compound  space group  functional  resistivity from phonons at 300 K (in the basal plane) [μΩ cm]  resistivity from phonons at 300 K (along c) [μΩ cm]  electron-phonon coupling constant λ  electrons' mean free path at 300 K [nm]
Hf2NbRu2Cu  P4mm  DFT (r2SCAN)  26.56  52.10  0.278  14.93